triclinic NiSeO2 [No. 1]; DFT-HSE06; largest absolute integrated magnetization in any Ni atomic sphere: 1.64 μB
cubic BaNiSb [No. 198]; r2SCAN+rVV10; L*: 71; a* (CIELAB colour): 0.00; CIELAB b*: 11; C*: 12
monoclinic Na2PtIr2Se6 [No. 12]; DFT-r2SCAN; ⟨q_Bader⟩(Na): 0.86 e; ⟨q_Bader⟩(Pt): 0.19 e; ⟨q_Bader⟩(Ir): 0.28 e; ⟨q_Bader⟩(Se): -0.41 e
orthorhombic C3H7NS [No. 19]; r2SCAN+rVV10; band-gap shift per unit pressure: -83.7 meV/GPa; calculated volume deformation potential of the band gap a_V: 0.90 eV; calculated logarithmic volume derivative of the minimum direct bandgap: 0.49 eV; bulk modulus of elasticity: 10.8 GPa